crystal  symmetry  case  functional  remark  result
α-ThSi2-type SrSi2  -  -  r2SCAN  -  net moment 0.00 μB per atom
ordered LiAs0.5P0.5  P21/c  gap: HSE06, wavelength: 1550, height: 310  MPB, on r²SCAN with the gap of HSE06  -  least pitch of two waveguides at 1550 nm 1090 nm
Fe2TaSi  Fm-3m  -  r2SCAN  -  largest atomic moment 1.34 μB; magnetisation 0.00 T; size of the spin polarisation at Fermi level 0.00 %; lead of parallel spins over the best other order -93 meV per magnetic atom
Re2AgB3  P-3m1  -  r²SCAN+rVV10  -  energy of formation -0.22 eV per atom
Ba15SrBi8Al8O48  R3m  -  HSE06  -  calculated band gap 1.44 eV
ordered Cs0.5Li0.5BeI1.5Br0.5Cl  P1  -  r²SCAN+rVV10  -  energy of formation -1.40 eV per atom
(10-10)-oriented KAg3Au2 surface  P6/mmm  -  r2SCAN  -  surface energy 0.72 J/m²
(121)-oriented TaReNiB2 surface  Imm2  no spin  PBEsol  -  surface energy 3.40 J/m²
(101)-oriented RbPO3 surface  P-421c  -  r2SCAN  -  surface energy 0.23 J/m²
LiNiPdSb  P4/nmm  -  r2SCAN  -  spin polarisation of the current, negative for the minority spin 0.00 %; lowest plasma frequency of any direction 5.38 eV; highest plasma frequency of any direction 6.04 eV; resistivity times mean free path 9.9 10⁻¹⁶ Ω m²; resistivity times mean free path, along the best axis 9.2 10⁻¹⁶ Ω m²; resistivity times mean free path, along the worst axis 11.6 10⁻¹⁶ Ω m²
AgGaAlP5  I-4  -  r2SCAN  -  density 3.76 g/cm³; energy above competing phases 84 meV/atom; cohesive energy 3.54 eV/atom
Bi7Pt10O24  P1  -  r2SCAN  -  shear modulus 47 GPa; Young's modulus 125 GPa
CrTiTaO6  P42nm  -  HSE06  -  calculated band gap 3.55 eV
PtAl2V2Te7  P-3m1  -  r²SCAN+rVV10  -  volume 27.9 Å³ per atom
(100)-oriented FrNb3O8 surface  P21/m  -  r2SCAN  -  ionization potential 6.61 eV
CrTiO2N  Cc  -  PBEsol  -  bulk modulus 230 GPa
V6B14O25NI  R3  -  r²SCAN+U  -  volume 9.8 Å³ per atom
Sn4W7S14Cl8  P3  -  r²SCAN+rVV10  -  calculated Kane energy of the transition across the least direct gap 0.28 eV
Cs2AuPO4  C2/m  -  HSE06  -  calculated least direct gap 3.86 eV
ZnBeTeSe  R3m  -  r²SCAN+rVV10  -  net moment 0.00 μB per atom
(100)-oriented K3BaMg8Ga3F24 surface  Pm-3m  -  r2SCAN  may be polar  surface energy 0.66 J/m²
CsTi4Ge4Te4  Cmmm  -  r2SCAN  -  energy of formation -0.73 eV per atom
Na2PbNiO4  P4122  -  r²SCAN+U  -  largest atomic moment 1.70 μB; magnetisation 0.00 T; lead of parallel spins over the best other order -2 meV per magnetic atom
CrBO3  R-3c  -  r²SCAN+U  the magnetic order is undecided  largest atomic moment 2.49 μB; magnetisation 0.81 T; lead of parallel spins over the best other order 0.0 meV per magnetic atom
CuRh2O4  Fd-3m  temperature: 300  Boltzmann equation in PET-OMat, on a structure that the potential relaxed and DFT didn't  -  share of the lattice thermal conductivity that is tunnelling between modes at 300 K by the Boltzmann equation in a learned potential 3.25 %; share of the heat-carrying phonons' scattering that is by four-phonon collisions at 300 K by the Boltzmann equation in a learned potential 9.6 %; free path beyond which half of the heat is carried at 300 K by the Boltzmann equation in a learned potential 47.5 nm; lattice thermal conductivity along a at 300 K by the Boltzmann equation in a learned potential 11.32 W/(m K); lattice thermal conductivity along b at 300 K by the Boltzmann equation in a learned potential 11.32 W/(m K); lattice thermal conductivity along c at 300 K by the Boltzmann equation in a learned potential 11.32 W/(m K)
CaBi6S4  P-3m1  -  r2SCAN  -  density 7.08 g/cm³; energy above competing phases 49 meV/atom; cohesive energy 3.10 eV/atom; states at Fermi level 0.09 per eV per atom
(20-23)-oriented PdAg surface  P63/mmc  -  r2SCAN  -  surface energy 1.33 J/m²
alpha-BeH2  Ibam  -  HSE06  -  calculated band gap 6.67 eV
Ba3La2Ge2Se4  P63/mmc  -  r²SCAN+rVV10  -  bulk modulus 52 GPa
LiDy2Si2  P4/mbm  -  PBEsol  4f levels left out  calculated band gap 0.00 eV
YScSbSe  R3m  -  r2SCAN  -  volume 24.9 Å³ per atom
monazite-type CaSO4  P21/c  -  HSE06  -  calculated least direct gap 8.32 eV